DFT results

Q: What does r2SCAN+rVV10 give for Au2VSb (space group Pmma)?
A: The formation energy from the elements is -0.12 eV atom⁻¹.

Task: estimate the r²SCAN result for NiRh2Pd2CdZn4 (space group P4/mmm, no. 123).
Answer: formation energy from the elements -0.45 eV atom⁻¹